Relaxed structures from a DFT study of an N vacancy near the interface of Si3N4 on GaN(1-100)

They can include metastable forms and reference structures, such as a clean host or a free molecule. Learned potentials proposed many of the starting structures, and made any amorphous part.

A periodic cell (Ga80H18N149Si50, net moment 1 μB), relaxed in r2SCAN:
297
Lattice="12.7344 0 0 0 10.3688 0 -0.7444 -0.0573 24.4299" pbc="T T T"
Ga 4.674 2.441 0.43
Ga 7.776 2.6 0.449
Ga 10.932 2.441 0.529
N 4.544 4.494 0.511
Ga 1.454 2.525 0.631
N 1.405 9.609 0.579
N 1.286 4.571 0.68
N 7.681 4.615 0.702
N 10.823 9.691 0.703
N 10.82 4.456 0.759
N 4.718 9.703 0.83
Ga 1.262 7.691 0.892
Ga 10.823 7.726 0.938
Ga 4.536 7.761 0.905
Ga 7.701 7.723 0.961
N 7.754 9.661 0.978
N 12.538 1.919 1.548
N 9.327 1.954 1.543
Ga 12.53 10.333 1.509
N 3.082 1.937 1.577
N 6.237 2 1.567
Ga 2.94 5.14 1.566
Ga 3.011 10.344 1.609
Ga 9.339 0.017 1.743
Ga 6.089 5.137 1.68
Ga 9.268 5.14 1.745
Ga 12.44 5.142 1.69
N 2.9 7.093 1.737
Ga 6.199 0.062 1.783
N 6.083 7.074 1.824
N 12.408 7.101 1.844
N 9.267 7.079 1.881
Ga 12.516 2.542 3.428
Ga 3.013 2.563 3.429
Ga 6.171 2.577 3.447
Ga 9.331 2.56 3.445
N 2.962 4.518 3.431
N 12.518 9.72 3.414
N 6.118 4.517 3.505
N 12.486 4.494 3.51
N 2.965 9.705 3.452
N 9.297 4.499 3.552
Ga 2.927 7.74 3.555
Ga 6.115 7.756 3.611
Ga 12.471 7.762 3.615
N 6.154 9.719 3.577
N 9.344 9.717 3.557
Ga 9.3 7.755 3.65
N 1.394 1.934 4.362
N 4.58 1.936 4.401
N 7.75 1.937 4.408
N 10.93 1.929 4.388
Ga 1.365 5.143 4.4
Ga 4.524 5.159 4.426
Ga 10.956 10.349 4.42
Ga 1.369 10.35 4.372
Ga 4.538 10.354 4.431
Ga 7.748 -0.011 4.469
Ga 10.905 5.144 4.46
Ga 7.706 5.158 4.463
N 1.347 7.101 4.476
N 4.51 7.113 4.488
N 7.697 7.109 4.526
N 10.895 7.1 4.531
Ga 1.383 2.561 6.23
N 1.371 9.703 6.221
Ga 4.566 2.573 6.255
Ga 7.743 2.569 6.269
Ga 10.931 2.555 6.256
N 1.377 4.513 6.251
N 4.546 4.525 6.267
N 7.717 4.517 6.293
N 10.908 4.505 6.295
Ga 1.359 7.743 6.299
Ga 10.902 7.74 6.344
Ga 4.532 7.756 6.314
Ga 7.712 7.751 6.343
N 4.536 9.712 6.261
N 7.744 9.706 6.283
N 10.947 9.699 6.26
Ga 6.139 -0.012 7.163
N -0.2 1.918 7.184
N 2.969 1.936 7.183
N 6.149 1.943 7.207
N 9.341 1.924 7.193
Ga -0.217 5.135 7.194
Ga 9.31 5.142 7.227
Ga 2.96 5.156 7.204
Ga 6.13 5.162 7.223
N 2.943 7.11 7.223
N 6.116 7.116 7.245
N 9.301 7.095 7.246
N 12.506 7.091 7.219
Ga -0.197 10.333 7.185
Ga 2.944 10.349 7.175
Ga 9.348 10.338 7.17
Ga -0.19 2.533 9.048
Ga 2.98 2.583 9.034
N -0.208 4.484 9.031
Ga -0.243 7.723 9.045
Ga 2.947 7.756 9.047
N -0.183 9.68 9.021
N 2.955 9.712 9.009
N 6.144 9.726 8.975
N 9.342 9.679 8.98
Ga 6.16 2.593 9.067
Ga 9.347 2.551 9.051
N 2.982 4.532 9.051
N 6.141 4.537 9.062
N 9.296 4.5 9.068
Ga 9.285 7.724 9.08
Ga 6.125 7.77 9.077
Ga 4.561 0.033 9.874
Ga 7.753 -0.018 9.869
N 10.893 7.043 9.943
Ga 10.934 10.287 9.905
N 1.418 1.907 9.996
N 7.761 1.945 9.995
N 10.951 1.874 9.972
N 4.552 1.993 10.012
Ga 1.377 5.13 9.965
Ga 10.917 5.09 9.955
Ga 4.571 5.176 10.019
Ga 7.709 5.155 10.041
N 1.349 7.09 9.953
N 4.526 7.128 9.987
N 7.69 7.106 10.037
Ga 1.393 10.32 9.996
N 7.755 9.687 11.636
N 4.609 9.779 11.648
N 10.946 9.579 11.682
Ga 1.464 2.522 11.844
Ga 10.99 2.451 11.834
N 10.918 4.395 11.764
N 1.408 4.467 11.787
Ga 10.841 7.637 11.769
Ga 1.295 7.728 11.76
Ga 4.479 7.821 11.789
Ga 7.805 2.595 11.859
Ga 4.565 2.676 11.878
N 7.663 4.548 11.903
N 4.604 4.624 11.89
Ga 7.649 7.764 11.895
N 1.43 9.686 11.859
Ga 6.225 0.051 12.543
N 6.177 1.973 12.648
Ga 9.36 10.14 12.616
Ga -0.222 4.952 12.733
N -0.296 6.961 12.664
N 2.846 7.109 12.733
N 9.395 1.729 12.787
N -0.08 1.836 12.771
Ga 9.338 4.959 12.782
Ga 2.936 5.169 12.78
N 9.273 6.94 12.764
Ga -0.234 10.236 12.75
Ga 3.133 10.337 12.772
N 5.997 7.38 12.935
N 3.037 1.929 12.991
Ga 6.124 5.309 13.039
H 6.167 2.148 13.656
H 11.935 9.864 14.123
N 3.827 9.185 14.167
N 8.955 9.197 14.201
Si -0.298 7.433 14.334
Si 2.652 7.998 14.26
N 9.325 3.88 14.361
N -0.221 4.015 14.377
N 3.143 4.345 14.433
Si 9.278 7.543 14.441
Si 5.445 8.573 14.365
N 6.368 9.986 14.373
Si 9.604 2.187 14.506
Si -0.062 2.345 14.494
Si 2.925 2.649 14.674
N 1.044 8.479 14.671
N 6.022 5.015 14.981
N 10.874 7.516 14.979
N 11.188 1.769 15.138
Si 7.878 10.048 15.184
N 1.452 2.034 15.457
Si 4.48 4.436 15.514
N 0.281 6.303 15.464
N 8.431 6.321 15.49
H 11.18 0.853 15.574
N 8.607 1.227 15.624
N 2.858 7.156 15.714
N 4.315 2.67 15.784
Si 9.197 4.68 15.845
N 5.567 7.586 15.753
Si -0.327 4.813 15.865
Si 6.767 6.325 16.028
H 10.916 7.274 15.963
Si 1.263 7.463 16.156
H 7.355 3.495 16.451
N 10.796 4.828 16.505
N 7.689 9.055 16.549
Si 4.19 7.112 16.689
H 6.71 8.841 16.71
N 8.282 3.553 16.873
N 4.277 5.374 16.981
H 1.62 4.819 17.115
Si 1.647 1.701 17.241
N 0.677 4.458 17.233
N 2.27 0.057 17.301
Si 8.709 1.883 17.293
Si 4.5 2.27 17.439
H 9.954 9.703 17.522
N 0.801 7.944 17.682
N 4.992 0.651 17.874
N 6.617 6.287 17.891
Si 8.579 9.449 17.933
N 12.085 9.916 18.002
N 2.923 2.516 18.142
Si 10.843 5.331 18.111
N 3.859 8.084 18.087
N 5.659 3.332 18.238
Si 5.387 5.115 18.249
Si 1.098 9.601 18.186
Si 3.707 9.865 18.218
N 7.853 0.664 18.323
N 0.269 1.983 18.341
N 10.154 2.121 18.277
N 10.84 7.023 18.254
Si 12.019 8.177 18.485
Si 11.52 1.023 18.741
Si 0.377 3.701 18.738
H 2.368 6.162 18.836
Si 6.31 0.321 19.003
N 9.322 5.109 18.974
N 8.463 8.083 18.97
N 11.587 4.246 19.242
Si 6.852 7.54 19.266
Si 9.981 3.514 19.418
Si 9.512 6.82 19.389
Si 3.418 6.999 19.403
N 6.053 9.054 19.374
N 4.771 5.862 19.709
Si 5.821 2.799 19.899
Si 2.797 2.882 19.852
N 1.593 4.158 19.907
H 7.53 4.382 19.904
N -0.316 8.239 20.137
H 5.369 9.017 20.127
N 10.996 0.427 20.378
Si 1.341 8.916 20.387
N 6.055 1.201 20.485
N 4.336 3.268 20.516
N 6.971 3.871 20.593
N 2.738 7.887 20.736
N 9.455 2.834 20.937
N 2.123 1.768 20.954
H 12.047 3.385 20.976
N 9.921 6.865 21.02
N 6.85 7.254 20.993
Si 4.783 4.81 21.11
H 10.651 6.175 21.223
Si 11.799 9.461 21.178
H 6.949 6.291 21.276
H 2.808 1.151 21.379
Si 1.747 4.985 21.445
N -0.634 2.515 21.491
Si 10.613 1.698 21.555
N 0.649 9.782 21.737
Si 8.027 3.244 21.878
N 3.345 5.237 21.852
Si 0.956 2.311 22.104
Si 5.884 1.027 22.28
N 1.143 6.39 22.333
Si 9.749 7.816 22.398
Si 6.913 8.281 22.437
H 11.539 3.883 22.485
Si 2.579 7.499 22.452
N 1.207 3.909 22.63
N 8.491 9.038 22.645
N 10.957 9.037 22.574
N 5.721 9.604 22.65
N 5.567 4.868 22.687
N 7.114 2.113 22.902
N 8.438 4.607 22.866
N 11.436 4.831 22.861
N 2.662 9.214 23.064
N 10.137 1.318 23.199
N 4.416 1.278 23.277
Si 1.179 10.08 23.323
Si 0.322 5.19 23.407
Si 4.054 5.328 23.413
Si 9.811 10.02 23.398
N 0.998 1.387 23.523
Si 6.983 5.343 23.526
Si 4.16 9.943 23.505
Si 9.94 5.152 23.588
N 3.71 6.963 23.638
N 6.877 7.042 23.644
N 9.871 6.812 23.745
H 0.004 6.795 24.079
H 6.962 9.866 24.423

A periodic cell (Ga80H18N149Si50, charge +3), relaxed in r2SCAN:
297
Lattice="12.7344 0 0 0 10.3688 0 -0.7444 -0.0573 24.4299" pbc="T T T"
H 7.715 9.933 -0.002
Ga 4.674 2.442 0.458
Ga 7.778 2.597 0.47
N 4.539 4.496 0.515
Ga 10.934 2.449 0.555
N 1.403 9.615 0.571
Ga 1.451 2.528 0.661
N 1.288 4.574 0.665
N 7.681 4.614 0.701
N 10.821 9.697 0.705
N 10.824 4.461 0.751
N 4.721 9.704 0.828
Ga 1.26 7.702 0.908
Ga 4.544 7.763 0.91
Ga 7.701 7.728 0.98
Ga 10.816 7.734 0.952
N 7.755 9.663 0.98
N 9.327 1.955 1.545
Ga 12.525 10.336 1.527
N 3.082 1.937 1.584
N 12.539 1.92 1.553
N 6.238 1.997 1.569
Ga 2.936 5.139 1.582
Ga 3.017 10.347 1.629
Ga 6.093 5.135 1.696
Ga 12.441 5.14 1.7
N 2.902 7.094 1.72
Ga 9.336 0.018 1.759
Ga 6.203 0.059 1.797
Ga 9.27 5.138 1.757
N 6.082 7.072 1.821
N 12.41 7.103 1.833
N 9.265 7.077 1.884
Ga 12.516 2.538 3.445
Ga 3.013 2.559 3.446
N 2.959 4.513 3.431
N 12.519 9.714 3.414
Ga 6.171 2.571 3.461
Ga 9.33 2.555 3.46
N 6.118 4.51 3.508
N 12.486 4.49 3.508
N 2.966 9.697 3.454
N 9.297 4.493 3.554
Ga 2.928 7.735 3.558
Ga 6.114 7.751 3.619
Ga 12.471 7.757 3.619
N 6.153 9.712 3.579
N 9.343 9.711 3.561
Ga 9.299 7.75 3.661
N 1.395 1.927 4.365
N 4.58 1.927 4.404
N 7.749 1.928 4.411
N 10.93 1.921 4.391
Ga 1.364 5.137 4.407
Ga 4.524 5.152 4.431
Ga 1.369 10.344 4.379
Ga 4.54 10.346 4.44
Ga 10.955 10.342 4.427
Ga 10.905 5.138 4.466
Ga 7.706 5.15 4.469
N 1.347 7.094 4.47
N 4.509 7.104 4.484
N 7.696 7.1 4.526
N 10.897 7.093 4.528
Ga 7.748 10.349 4.477
Ga 1.383 2.552 6.235
N 1.371 9.693 6.223
Ga 10.931 2.546 6.26
Ga 4.565 2.562 6.26
Ga 7.742 2.558 6.273
N 1.376 4.503 6.252
N 4.544 4.513 6.268
N 7.716 4.505 6.295
N 10.908 4.495 6.297
Ga 1.358 7.734 6.297
Ga 4.53 7.745 6.314
Ga 7.711 7.741 6.344
Ga 10.903 7.731 6.343
N 4.536 9.7 6.266
N 7.741 9.694 6.289
N 10.948 9.688 6.263
N -0.2 1.908 7.187
N 2.969 1.924 7.187
N 6.148 1.93 7.212
N 9.34 1.912 7.196
Ga -0.218 5.126 7.192
Ga 2.959 5.145 7.201
Ga 6.128 5.149 7.219
Ga 9.309 5.131 7.223
N 2.941 7.098 7.221
N 6.115 7.103 7.244
N 9.301 7.083 7.245
N 12.507 7.081 7.219
Ga -0.196 10.323 7.183
Ga 2.944 10.339 7.175
Ga 6.137 10.345 7.166
Ga 9.348 10.328 7.167
Ga -0.19 2.526 9.042
Ga 9.345 2.541 9.045
Ga 2.979 2.571 9.03
N -0.209 4.475 9.034
Ga -0.243 7.715 9.038
Ga 2.942 7.745 9.038
N -0.181 9.67 9.027
N 2.955 9.7 9.015
N 6.141 9.712 8.987
N 9.342 9.667 8.983
Ga 6.157 2.578 9.062
N 2.98 4.519 9.053
N 6.138 4.521 9.063
N 9.295 4.488 9.07
Ga 9.287 7.713 9.07
Ga 6.122 7.757 9.066
Ga 4.555 0.018 9.876
Ga 10.916 5.082 9.944
N 10.892 7.034 9.945
Ga 7.755 10.338 9.858
Ga 10.935 10.281 9.893
N 1.417 1.899 9.999
N 7.759 1.93 10
N 10.95 1.866 9.973
N 4.55 1.977 10.019
Ga 1.376 5.122 9.957
Ga 7.706 5.139 10.026
Ga 4.568 5.16 10.007
N 1.346 7.082 9.958
N 4.524 7.112 9.984
N 7.688 7.091 10.035
Ga 1.395 10.315 9.989
N 7.755 9.67 11.642
N 10.945 9.577 11.684
N 4.602 9.759 11.665
Ga 1.46 2.524 11.83
Ga 10.992 2.452 11.817
Ga 7.796 2.583 11.847
N 10.918 4.396 11.767
N 1.408 4.471 11.792
Ga 10.841 7.637 11.753
Ga 1.293 7.728 11.75
Ga 4.471 7.801 11.765
Ga 4.564 2.663 11.866
N 7.658 4.536 11.903
N 4.601 4.613 11.893
Ga 7.641 7.742 11.867
N 1.433 9.681 11.868
Ga 6.219 0.046 12.517
Ga 9.362 10.15 12.584
N 6.174 1.958 12.658
Ga -0.223 4.962 12.722
N -0.307 6.977 12.685
N 2.844 7.114 12.745
Ga -0.232 10.247 12.73
N 9.394 1.723 12.793
N -0.081 1.843 12.771
Ga 9.335 4.938 12.764
Ga 2.937 5.163 12.774
N 9.272 6.926 12.774
Ga 3.127 10.325 12.774
N 5.99 7.361 12.937
N 3.036 1.915 12.994
Ga 6.123 5.275 13.018
H 6.167 2.146 13.662
H 11.962 9.87 14.114
N 3.841 9.18 14.225
N 8.915 9.182 14.192
Si -0.314 7.501 14.328
Si 2.648 7.992 14.262
Si 5.455 8.505 14.327
N 6.406 9.919 14.348
N 9.319 3.872 14.364
N -0.206 4.031 14.375
N 3.148 4.333 14.434
Si 9.256 7.502 14.43
Si 9.614 2.185 14.496
Si -0.066 2.355 14.48
Si 2.926 2.636 14.651
N 1.052 8.496 14.704
N 6.028 4.987 14.983
N 10.849 7.676 14.992
N 11.191 1.78 15.146
Si 7.874 10.059 15.212
N 1.452 2.033 15.454
Si 4.486 4.406 15.501
N 8.43 6.312 15.5
N 0.181 6.355 15.49
H 11.197 0.857 15.566
N 8.623 1.213 15.639
N 2.829 7.105 15.708
N 4.319 2.64 15.779
Si 9.195 4.666 15.844
N 5.574 7.557 15.753
Si -0.35 4.822 15.853
Si 6.764 6.278 16.024
H 10.885 7.595 16.006
Si 1.241 7.461 16.162
H 7.344 3.479 16.456
N 10.782 4.822 16.505
Si 4.184 7.05 16.645
N 7.697 9.07 16.57
H 6.756 8.702 16.669
N 8.271 3.538 16.877
N 4.27 5.342 16.985
H 1.626 4.805 17.073
Si 1.631 1.747 17.215
N 0.679 4.461 17.205
N 2.269 0.058 17.283
Si 8.71 1.877 17.309
Si 4.48 2.295 17.438
H 9.956 9.721 17.57
N 0.827 7.949 17.706
Si 3.779 9.795 17.722
N 4.948 0.625 17.884
N 6.611 6.269 17.894
N 3.86 8.115 18.024
Si 8.577 9.447 17.959
N 12.104 9.918 18.019
N 2.914 2.518 18.139
Si 10.835 5.34 18.102
N 5.659 3.316 18.236
Si 1.105 9.603 18.209
N 7.83 0.662 18.331
N 0.279 1.985 18.342
N 10.15 2.114 18.289
Si 5.383 5.107 18.255
N 10.845 7.033 18.259
Si 12.034 8.171 18.502
Si 11.525 1.028 18.747
Si 0.376 3.72 18.716
H 2.382 6.218 18.798
Si 6.301 0.292 19.029
N 9.319 5.113 18.97
N 8.453 8.073 18.972
N 11.587 4.252 19.229
Si 6.848 7.521 19.276
Si 9.982 3.523 19.426
Si 9.516 6.824 19.399
Si 3.428 7.032 19.4
N 6.022 9.027 19.372
N 4.764 5.894 19.71
Si 2.798 2.912 19.846
Si 5.827 2.8 19.903
N 1.6 4.194 19.873
H 7.534 4.38 19.899
N -0.297 8.25 20.152
H 5.37 8.993 20.154
N 11.016 0.448 20.39
Si 1.343 8.938 20.418
N 6.014 1.194 20.472
N 4.34 3.3 20.49
N 6.97 3.875 20.589
N 2.772 7.932 20.727
N 9.462 2.847 20.943
H 12.074 3.37 20.931
N 2.168 1.799 20.979
N 9.927 6.877 21.022
N 6.857 7.252 21.003
Si 4.8 4.827 21.117
H 10.64 6.175 21.245
Si 11.799 9.471 21.201
H 7.016 6.299 21.296
Si 1.729 5.013 21.412
H 2.911 1.319 21.487
N -0.609 2.509 21.464
Si 10.61 1.712 21.575
N 0.649 9.805 21.752
Si 8.027 3.251 21.887
N 3.329 5.163 21.87
Si 0.971 2.315 22.11
Si 5.879 1.032 22.294
N 1.194 6.421 22.326
H 11.526 3.958 22.433
Si 9.736 7.828 22.404
Si 6.915 8.298 22.445
Si 2.603 7.564 22.468
N 1.135 3.951 22.578
N 10.954 9.038 22.58
N 8.489 9.057 22.637
N 5.715 9.611 22.642
N 5.564 4.892 22.689
N 11.423 4.888 22.832
N 7.111 2.119 22.892
N 8.434 4.62 22.856
N 2.666 9.245 23.058
N 10.147 1.328 23.203
N 4.409 1.293 23.269
Si 1.182 10.105 23.348
Si 0.299 5.237 23.429
Si 4.049 5.32 23.434
Si 9.813 10.031 23.414
N 1.018 1.416 23.53
Si 6.986 5.342 23.539
Si 4.168 9.961 23.52
Si 9.929 5.163 23.596
N 3.719 6.968 23.619
N 6.884 7.049 23.645
N 9.839 6.825 23.75
H -0.026 6.768 24.082

A periodic cell (Ga80H18N149Si50, charge +2, net moment 1 μB), relaxed in r2SCAN:
297
Lattice="12.7344 0 0 0 10.3688 0 -0.7444 -0.0573 24.4299" pbc="T T T"
H 7.733 9.928 0.007
Ga 4.715 2.446 0.481
Ga 10.967 2.454 0.533
Ga 7.812 2.599 0.464
N 4.544 4.498 0.521
N 1.496 9.696 0.61
N 10.879 9.693 0.642
Ga 1.486 2.386 0.73
N 7.686 4.614 0.7
Ga 1.394 7.706 0.722
N 1.273 4.362 0.813
N 10.808 4.475 0.796
Ga 10.894 7.718 0.899
N 4.776 9.713 0.863
Ga 7.745 7.727 0.979
Ga 4.586 7.776 0.978
N 7.795 9.663 0.99
N 9.364 1.948 1.533
Ga 12.567 10.305 1.52
N 3.147 1.92 1.626
N 12.531 1.88 1.571
N 6.282 2.007 1.596
Ga 2.943 5.116 1.612
Ga 9.396 0.006 1.728
Ga 6.113 5.143 1.714
N 12.521 7.085 1.747
Ga 3.075 10.338 1.669
Ga 6.253 0.067 1.823
Ga 12.438 5.125 1.754
Ga 9.269 5.15 1.776
N 2.955 7.066 1.76
N 6.142 7.074 1.859
N 9.33 7.088 1.866
N 12.544 9.696 3.415
Ga 12.53 2.528 3.453
Ga 3.04 2.555 3.475
Ga 6.196 2.576 3.481
Ga 9.352 2.553 3.456
N 2.98 4.505 3.471
N 6.133 4.514 3.53
N 3.002 9.686 3.493
N 9.304 4.495 3.573
N 12.493 4.483 3.555
Ga 2.956 7.721 3.575
Ga 12.527 7.736 3.56
Ga 6.15 7.754 3.649
Ga 9.339 7.755 3.649
N 6.183 9.716 3.607
N 9.374 9.717 3.552
N 1.41 1.921 4.383
N 4.608 1.929 4.438
N 7.776 1.934 4.431
N 10.946 1.919 4.407
Ga 1.382 5.134 4.433
Ga 1.392 10.333 4.385
Ga 10.983 10.335 4.426
Ga 10.912 5.143 4.487
Ga 4.542 5.158 4.459
Ga 7.721 5.158 4.492
N 1.37 7.089 4.49
N 4.544 7.107 4.523
N 7.74 7.109 4.547
N 10.942 7.098 4.515
Ga 4.567 10.345 4.468
Ga 7.78 10.354 4.486
N 1.383 9.701 6.242
Ga 1.393 2.556 6.251
Ga 4.577 2.572 6.287
Ga 7.753 2.569 6.29
Ga 10.939 2.554 6.271
N 1.385 4.509 6.283
N 4.554 4.523 6.303
N 7.72 4.518 6.325
N 10.913 4.506 6.322
Ga 1.368 7.741 6.311
Ga 10.924 7.74 6.338
Ga 4.545 7.754 6.346
N 4.547 9.708 6.299
N 7.748 9.707 6.306
N 10.957 9.698 6.273
Ga 7.729 7.752 6.366
Ga 6.144 -0.012 7.195
N -0.193 1.92 7.207
N 2.976 1.935 7.215
N 6.16 1.944 7.241
N 9.351 1.928 7.215
Ga -0.21 5.14 7.213
Ga 9.316 5.149 7.246
Ga 2.966 5.156 7.23
N -0.217 7.095 7.243
Ga -0.188 10.334 7.193
Ga 2.953 10.348 7.198
Ga 9.354 10.341 7.175
Ga 6.134 5.165 7.253
N 2.949 7.111 7.255
N 6.13 7.12 7.287
N 9.323 7.101 7.265
N -0.185 9.692 9.043
N 2.951 9.717 9.046
N 6.121 9.732 9.022
N 9.324 9.69 8.991
Ga -0.191 2.549 9.058
Ga 2.979 2.586 9.057
Ga 6.152 2.598 9.089
Ga 9.34 2.568 9.061
N -0.208 4.498 9.059
N 2.979 4.535 9.088
N 6.13 4.544 9.104
N 9.293 4.514 9.097
Ga -0.244 7.734 9.063
Ga 9.289 7.736 9.095
Ga 2.937 7.762 9.072
Ga 6.118 7.777 9.115
Ga 4.542 0.03 9.933
Ga 7.739 -0.006 9.88
Ga 10.915 10.318 9.88
N 1.411 1.923 10.03
N 10.949 1.902 9.99
N 7.757 1.957 10.018
Ga 1.375 5.139 9.988
Ga 10.915 5.11 9.967
N 1.343 7.099 10.001
N 4.505 7.136 10.046
N 10.895 7.061 9.981
Ga 1.391 10.337 10.006
N 4.545 1.994 10.055
Ga 4.558 5.183 10.052
Ga 7.705 5.171 10.057
N 7.692 7.12 10.074
N 10.892 9.621 11.654
N 7.715 9.702 11.655
N 4.561 9.775 11.737
Ga 10.978 2.484 11.838
N 10.927 4.438 11.796
N 1.394 4.496 11.835
Ga 10.834 7.681 11.792
Ga 1.279 7.754 11.792
Ga 4.429 7.82 11.839
Ga 1.444 2.536 11.865
Ga 7.784 2.617 11.863
Ga 4.55 2.689 11.899
N 4.568 4.648 11.946
N 7.654 4.572 11.932
Ga 7.64 7.779 11.921
N 1.423 9.699 11.887
Ga 6.199 0.07 12.572
Ga 9.32 10.177 12.597
N 6.164 1.991 12.677
Ga -0.226 5.059 12.741
Ga -0.28 10.216 12.663
N -0.094 1.785 12.795
N 9.377 1.758 12.789
Ga 9.333 4.989 12.795
Ga 2.905 5.206 12.848
N 9.285 6.97 12.824
N -0.309 7.107 12.777
N 2.752 7.163 12.894
Ga 3.093 10.317 12.852
N 3.021 1.92 13.026
Ga 6.115 5.313 13.045
N 5.964 7.391 12.968
H 6.167 2.175 13.682
H 11.847 9.486 13.931
N 8.948 9.242 14.199
N -0.238 3.969 14.329
N 9.337 3.889 14.376
Si -0.341 7.725 14.446
Si 5.429 8.557 14.374
N 3.773 9.178 14.362
N 6.334 9.981 14.404
Si 9.582 2.191 14.498
Si -0.085 2.304 14.49
N 3.13 4.328 14.49
Si 9.289 7.599 14.492
Si 2.543 8.031 14.463
Si 2.933 2.626 14.672
N 6.039 4.988 15.001
N 1.011 8.829 14.958
N 11.169 1.712 15.117
N 10.847 7.651 15.157
Si 7.858 10.067 15.186
N 0.268 6.349 15.278
N 1.445 2.045 15.488
Si 4.508 4.395 15.521
N 8.435 6.334 15.506
H 11.126 0.809 15.576
N 8.569 1.257 15.626
Si -0.429 4.886 15.683
N 5.571 7.548 15.744
N 4.326 2.63 15.798
Si 9.17 4.7 15.839
N 2.771 6.957 15.765
Si 6.784 6.304 16.039
H 10.875 7.253 16.087
H 7.335 3.544 16.459
N 10.8 4.905 16.464
Si 1.323 6.529 16.559
Si 4.203 7.03 16.623
N 7.705 9.069 16.556
H 1.659 4.261 16.693
H 6.742 8.79 16.711
Si 0.871 9.332 16.661
N 8.26 3.592 16.889
N 4.287 5.329 17.001
N 0.864 4.776 17.1
N 2.192 -0.022 17.217
Si 1.663 1.674 17.249
Si 8.675 1.915 17.281
Si 4.484 2.286 17.46
N 0.816 7.828 17.522
H 9.941 9.792 17.589
N 12.159 9.941 17.592
Si 3.708 9.78 17.717
N 4.879 0.611 17.918
N 6.634 6.283 17.895
Si 8.562 9.496 17.95
N 3.906 8.119 17.952
N 2.906 2.506 18.15
Si 10.845 5.445 18.061
N 0.281 2.133 18.191
N 10.177 2.166 18.179
N 10.914 7.128 18.249
N 7.793 0.704 18.327
N 5.639 3.315 18.271
Si 5.411 5.118 18.264
Si 12.145 8.302 18.363
Si 11.592 1.071 18.522
Si 0.453 3.834 18.671
N 9.365 5.181 18.918
H 2.388 6.332 18.851
Si 6.269 0.314 19.046
N 8.474 8.124 18.98
N 11.653 4.345 19.12
Si 10.031 3.569 19.333
Si 6.877 7.548 19.298
Si 9.569 6.898 19.371
Si 3.505 7.145 19.369
N 6.039 9.042 19.395
N 4.777 5.942 19.679
H 7.564 4.345 19.85
Si 2.801 2.967 19.864
N 1.626 4.271 19.869
Si 5.8 2.842 19.954
N -0.221 8.452 19.972
H 5.322 8.996 20.121
N 11.133 0.518 20.191
N 5.96 1.222 20.486
N 4.317 3.399 20.538
N 7.018 3.868 20.569
N 3.005 8.192 20.619
N 2.129 1.832 20.924
N 9.521 2.894 20.861
H -0.591 3.4 20.881
Si 1.199 8.304 20.893
N 9.958 6.859 20.994
N 6.876 7.245 21.013
Si 4.753 4.945 21.122
Si 11.881 9.609 21.087
H 10.594 6.092 21.213
H 2.77 1.141 21.3
H 7.168 6.313 21.281
N -0.558 2.558 21.442
Si 1.71 5.225 21.391
Si 10.678 1.744 21.459
N 1.253 6.854 21.805
N 0.689 9.688 21.811
Si 8.078 3.262 21.854
N 3.326 5.475 21.864
Si 1.017 2.403 22.105
Si 5.921 1.043 22.308
H 11.433 3.751 22.389
Si 2.915 7.576 22.377
Si 9.805 7.835 22.36
N 10.949 9.11 22.401
Si 6.955 8.288 22.464
N 1.238 4.085 22.567
N 8.526 9.03 22.648
N 5.55 4.886 22.677
N 5.778 9.624 22.668
N 7.171 2.126 22.869
N 8.435 4.628 22.853
N 11.364 4.616 22.924
N 2.782 9.269 23.039
N 10.195 1.343 23.101
N 4.488 1.315 23.319
Si 9.854 10.048 23.337
Si 1.272 10.103 23.353
N 1.086 1.446 23.493
Si 6.978 5.344 23.53
Si 4.071 5.351 23.462
Si 0.169 4.869 23.626
Si 9.917 5.138 23.616
Si 4.24 9.986 23.553
N 9.989 6.811 23.688
N 3.818 7.002 23.698
N 6.915 7.04 23.657
H 0.34 6.351 23.823
